Simulation summary

According to rev-vdW-DF2, a bilayer of PtSSe (S-Pt-Se from the bottom) on PtSSe (Se-Pt-S from the bottom) in AcB CaB stacking (sites labeled bottom to top, uppercase for anions and lowercase for cations) (remark: not checked against measurements) has an electrostatic potential offset between vacuum plateaus (top minus bottom) of -99.5 mV, an interlayer shear mode (SM) frequency for rigid layers of 19.5 cm⁻¹, an ω_LBM (rigid layers) of 30.2 cm⁻¹ and a V_top − V_bottom (mean electrostatic potential at each layer's atoms) of -88.5 mV.